First-principles data

CsBaMoF6 (cesium barium molybdenum fluoride) (space group Imma, orthorhombic) by r2SCAN+U shifted to the HSE06 gap => onset of direct absorption at 1 per μm 6.33 eV, calculated onset above band gap 2.67 eV, onset of direct absorption at 10 per μm 7.85 eV, direct absorption at 589 nm 0.00 per μm, efficiency of an ideal solar cell 0.5 μm thick by direct absorption 0.0 %
Sc-Mo-Al compound ScMo2Al (space group P4mm, tetragonal) by r2SCAN meta-GGA => mean interband ε2 from 800 to 2500 nm 31
Y2GeAt2 (space group R-3m) by r2SCAN shifted to the HSE06 gap + SOC => calculated onset above band gap 0.82 eV, onset of direct absorption at 10 per μm 1.07 eV, direct absorption at 589 nm 23 per μm, efficiency of an ideal solar cell 0.5 μm thick by direct absorption 0.6 %
CsSrNpCl6 (cesium strontium neptunium chloride) (space group P-31c, trigonal) by r2SCAN+U => nearest neighbours (Np–Cl) 2.77 Å, nearest neighbours (Sr–Cl) 2.89 Å, nearest neighbours (Cs–Cl) 3.52 Å